Computed values

amorphous InGaZnO4 quenched at 3 K/ps, O atom (bonded to 1 In, 1 Ga and 2 Zn; 2.76 Å from the defect) at an O vacancy (charge +2; the missing O was bonded to 1 In, 1 Ga and 2 Zn; nearest metals Zn at 2.1 Å, Zn at 2.3 Å, In at 2.5 Å, Zn at 3.0 Å and Ga at 3.1 Å)
functional: HSE06 on r²SCAN geometries
remark: such values missed their lab check; a learned potential made the glass; includes a lasting rearrangement of the glass
C_Q(¹⁷O): -2.37 MHz